Computed values

When a tetragonal Zn2CuAg(100) slab in I-4m2 (thickness t = 7.4 Å) is calculated with HSE06, the density of states within about 0.2 eV of the Fermi level is 0.259 states/eV per atom.